## EtCOOH adsorbed on Si0.5Ge0.5(100)-(2×1), with one H on each dimer atom, coverage 0.82 per nm², intact
r2SCAN+rVV10 results
remark: one random arrangement of the alloy; at best metastable, as a reacted form is lower in r2SCAN+rVV10
shortest nonbonded distance from adsorbate O to surface Ge: 3.16 Å
largest change in C-O bond length on adsorption: -0.011 Å